DFT results

Task: estimate the vdW-DF2 result for CsGdHgSe3 (Cmcm).
Answer: formation energy from the elements -1.23 eV per atom